DFT results

With r²SCAN+rVV10, we obtain for the etch step *IrF3 + *F → IrF4(g) (the Ir is an adatom, and takes F from the terrace) on Ir(111) with 1.0×10¹⁴ cm⁻² F adsorbed on the terrace (cell area 1.02 nm²) (remark: not checked against measurements; the open-shell product is less sure) a reaction energy (to the separated products) of 3.26 eV, a desorption energy of the gaseous product of 2.74 eV and a desorption energy of the gaseous product (from its lowest adsorbed form found) of 2.79 eV.
With r2SCAN, we obtain for Ga on Hf's site next to interstitial H in HfZrO4 in Pc (polar orthorhombic phase, Hf and Zr in alternate (001) planes, charge -2, C1 symmetry, local vibrational mode: the 3rd highest of 3) (remark: the structure may be metastable in r2SCAN) a harmonic wavenumber of 1118 cm-1 and a harmonic wavenumber (D in place of the defect's H) of 841 cm-1.
Calculations on the reaction P=O + NH3 → P(NH2)-OH of one molecule with one P=O bond in phosphosilicate glass with one P to eight Si (modelled as Si32P4O74) (at one 1.45 Å bond picked for a low transition state, with the attacked P bonded to 4 O, and the double bond's O to 1 P) with r²SCAN+rVV10 (remark: the glass is a bond-switching model; other bonds change too) yield a zero-point correction to the energy of the molecule beside the bond before it reacts (relative to the free gas and the empty glass) of 0.18 eV.
With r²SCAN+rVV10, we obtain for monoclinic (P21/c) HfO2 with Y on 6.25% of the cation sites and Nb on 6.25% of the cation sites (clamped to the polar phase's (001) plane at -2% biaxial strain, in its own lowest orientation, one quasi-random Hf28Y2Nb2O64 cell) a density of 9.901 g/cm³ and an effective polar phonon frequency of 359 cm-1.
Calculations on the reaction acetone → C3H6O(CH3)* (in which the surface's Si-C bond parts, with what it took from the surface in brackets) on SiOCH, modeled as methylated amorphous SiO<sub>2</sub> with 2.8 Si-CH<sub>3</sub> and 1.4 OH per nm² (supercell area of 1.45 nm²) with optB88-vdW//r²SCAN+rVV10 (remark: r2SCAN+rVV10 missed its lab check on barriers; one patch of a glass that a learned potential made; the slab may have a lower form) yield an activation barrier (from the adsorbed state) of 3.09 eV and a transition-state energy (relative to the separated reactants) of 2.11 eV.
Calculations on interstitial Ir in wurtzite GaN in P6<sub>3</sub>mc, no. 186 (total magnetic moment 0 μB for q = +1 and 1 μB for q = 0) with HSE06 (remark: a lower electronic state was found; such values missed their lab check) yield an emission width at 0 K (hole capture at charge 0) of 0.31 eV.
Calculations on AuAl in P2<sub>1</sub>/m, no. 11 (at the r2SCAN equilibrium geometry, lattice constants ordered b < a < c) with r²SCAN + Boltzmann transport with a constant mean free path (remark: this method missed its lab check; the bands' parts of the mean Hall coefficient nearly cancel, so unequal scattering could change even its sign; so anisotropic that a polycrystal's value can lie far from the mean) yield an apparent carrier density from the size of the mean Hall coefficient at 295 K of 10.3 ×10²² cm⁻³ and a Hall mobility at 295 K per nm of mean free path of 0.448 cm²/(V s).
With CCSD(T)//ωB97X-D3(BJ), we obtain for the gas-phase reaction SiCl(CH3)3 + cyclo[NHSiH2NHSiH2] → Si(CH3)3(NHSiH2NHSiH2Cl) (second reactant: a molecular model of a silazane ring of two Si; surface modeled: silicon nitride) (remark: not checked against measurements; a structure keeps a stray imaginary mode) an activation enthalpy at 298 K (from separated reactants, singlet path) of 92.9 kJ/mol.